DFT results

HSE06 gives In4Te2S (Pnnm) a calculated band gap of 0.45 eV. r²SCAN+U gives CaVP4O12 (C2/c) (remark: the magnetic order is undecided) a largest atomic moment of 2.27 μB, a magnetisation of 0.15 T and a lead of parallel spins over the best other order of 0.0 meV per magnetic atom. r²SCAN+D4 predicts that AsTe2 (P-3m1) has a shear modulus of 8 GPa and a Young's modulus of 23 GPa. r2SCAN predicts that Zn3Al (R-3m) has a shear modulus of 18 GPa and a Young's modulus of 52 GPa. HSE06 predicts that Cs2Tl2PdSn2Te9 (P4/mbm) has a calculated band gap with spin-orbit coupling of 1.24 eV. Boltzmann equation in PET-MAD, on a structure that the potential relaxed and DFT didn't gives Mg5Se3S2 (P-1) (temperature: 300) a mean lattice thermal conductivity at 300 K by the Boltzmann equation in a learned potential of 2.94 W/(m K), a lattice thermal conductivity in its best direction at 300 K by the Boltzmann equation in a learned potential of 3.13 W/(m K), a lattice thermal conductivity in its worst direction at 300 K by the Boltzmann equation in a learned potential of 2.67 W/(m K), a ratio of the best direction's lattice thermal conductivity to the worst's at 300 K by the Boltzmann equation in a learned potential of 1.17, a mean lattice thermal conductivity with one isotope of each element at 300 K by the Boltzmann equation in a learned potential of 2.96 W/(m K) and a mean width of the phonons, as a share of their frequency, at 300 K by the Boltzmann equation in a learned potential of 3.16 %. vdW-DF-cx gives Cu4Sn (R-3m) a volume of 13.5 Å³ per atom. r2SCAN predicts that Sc4N3 (Cmmm) has a bulk modulus of 164 GPa. Meep, on r²SCAN predicts that TaNbNi4Zn2 (P4/mmm) has a wire-grid extinction ratio at 365 nm of 43.3 dB and a wire-grid transmittance at 365 nm of 62 %. HSE06 gives YSc3O6 (Ia-3) a net moment of 0.00 μB per atom. r2SCAN predicts that BaLaCu2O6 (Fm-3m) has an energy of formation of -1.86 eV per atom. r2SCAN predicts that iron germanium sulfide (Fe2GeS4) (I-4) has an energy of formation of -0.49 eV per atom. r2SCAN gives Sr2AgHg2V3O12(1 0 0) surface (I41/acd) a surface energy of 0.73 J/m². r2SCAN predicts that CoAlSi (Pnma) has a bulk modulus of 167 GPa. r²SCAN+rVV10 predicts that SnGe4Te5 (R3m) has an energy of formation of -0.08 eV per atom. r2SCAN gives the (1 0 0) surface plane of barium orthotellurate (Ba3TeO6) (P-1) a surface energy of 0.94 J/m².